C8 Hf2 Nb2 Ta3 Ti1 (P1, no. 1) | MACE-MPA-0 (machine-learned potential) | formation energy: -0.8 eV/atom
Au4 Ni1 Zn3 (P4/mmm, no. 123) | HSE06 (remark: doubtful: it includes the strain energy of another functional's geometry) | formation energy: -0.2 eV/atom